Calculated properties

HSE06 predicts that SrCaTi4O10 (P1) has a formation energy per atom of -3.3 eV atom⁻¹.

HSE06 predicts that Pt3Co3Ni4 (P3m1) (remark: doubtful: it includes the strain energy of another functional's geometry) has a formation energy per atom of -0.1 eV atom⁻¹.

PET-OMAD-S (machine-learned potential) gives Zr2TiGe2 (P4/mbm) a formation energy per atom of -0.9 eV atom⁻¹.

RPA@r2SCAN predicts that Hf2VSn (P4/mmm) has a formation energy per atom of -0.2 eV atom⁻¹.

HSE06 predicts that Pb4HgS5 (R-3m) has a formation energy per atom of -0.4 eV atom⁻¹.

HSE06 gives Ti4CuAl5 (P4/mmm) (remark: doubtful: it includes the strain energy of another functional's geometry) a formation energy per atom of -0.4 eV atom⁻¹.

HSE06 predicts that V2Re7 (P-3m1) (remark: doubtful: it includes the strain energy of another functional's geometry) has a formation energy per atom of -0.1 eV atom⁻¹.

LDA gives MgAl2PbO6 (P-3m1) (remark: doubtful: it includes the strain energy of another functional's geometry) a formation energy per atom of -2.5 eV atom⁻¹.